Simulation summary

* PtZr$_{6}$Sb$_{2}$ (#189): LAK ΔH$_{f}$ -0.8 eV/atom
* VHf$_{2}$Ti (#216): MACE-MPA-0 (machine-learned potential) ΔH$_{f}$ 0.2 eV/atom
* AgLaCs$_{2}$I$_{6}$ (#164): optB88-vdW ΔH$_{f}$ -1.7 eV/atom
* LiGeF$_{3}$ (#160): PBEsol ΔH$_{f}$ -2.5 eV/atom
* W$_{2}$Ta (#227): TPSS ΔH$_{f}$ 0.1 eV/atom
* ScInN2 (C2/m): BLYP (remark: doubtful: it includes the strain energy of another functional's geometry) ΔH$_{f}$ -0.9 eV/atom
* LaCa4Mg (P4/mmm): PBEsol ΔH$_{f}$ 0.0 eV/atom
* RuPtAgAl (F-43m): HSE06 ΔH$_{f}$ -0.2 eV/atom
* Cu$_{6}$LiGe (#187): r2SCAN-L (remark: doubtful: it includes the strain energy of another functional's geometry) ΔH$_{f}$ 0.0 eV/atom
* BaGeF$_{6}$ (barium fluorogermanate) (#148): optPBE-vdW ΔH$_{f}$ -3.2 eV/atom
* SnZn$_{4}$SiO$_{8}$ (#216): PBEsol ΔH$_{f}$ -1.7 eV/atom
* In3AlSb4 (R3m): LDA (remark: doubtful: it includes the strain energy of another functional's geometry) ΔH$_{f}$ -0.1 eV/atom